First-principles data

Crystal  Symmetry  System  Theory  Remark  Result
RbNbO3  P4mm  O vacancy, crystallographic site 2c, frac. coords. [0.5, 0, 0.6]  r2SCAN with HSE06 band edges  further charges may be stable  number of unpaired electrons in the +2 charge state 0.00; number of unpaired electrons in the +1 charge state 1
MnAl2(010) slab  Cmcm  top layer Al, then Mn  r2SCAN  -  γ_surf 1.69 J m⁻²